DFT results

## hafnium diboride (HfB2) (P6/mmm), AlB2 structure, under uniaxial tensile stress along [2-1-10]
RPBE results
remark: past the first instability in r2SCAN
Cauchy stress at 12.5% tensile strain: 45.9 GPa
Cauchy stress at 15% tensile strain: 50.7 GPa
Cauchy stress at 17.5% tensile strain: 53.9 GPa
Cauchy stress at 20% tensile strain: 56.2 GPa
Cauchy stress at 22.5% tensile strain: 57.3 GPa
Cauchy stress at 25% tensile strain: 57.5 GPa

## sapphire (aluminum(III) oxide), Ni interstitial (Ni_{i}), charge -1, spin 1/2, about C1 symmetry, nucleus: O with 4 Al at 1.81 to 2.01 Å and 1 Ni at 2.22 Å, 2.22 Å from the atom with the most spin
r2SCAN on HSE06 geometries results
remark: this charge is never the stable one
CQ(¹⁷O): 1.24 MHz
∫(ρ↑ − ρ↓) dV over the atom's Voronoi cell: 0.087 electrons

## Cl + SiH(CH3)3 → HCl + Si(CH3)3 (abstraction, gas phase)
r2SCAN-D4//ωB97X-D3(BJ) results
remark: the same calculation in ωB97M-V missed its lab check on activation energies; the saddle lies below the separated products
ΔH‡ (298 K, doublet path, vs. separated reactants): -90.8 kJ/mol

## Ta-for-Al substitution at the Σ11 (113)[1-10] STGB of L1₂-ordered Al3Sc, solute coverage of 0.9 nm⁻²
r2SCAN results
closest Ta-Al approach: 2.86 Å
closest Ta-Sc approach: 2.93 Å
Bader charge of the Ta solute: -0.64 e
change in grain boundary normal expansion with respect to the clean boundary: 0.04 Å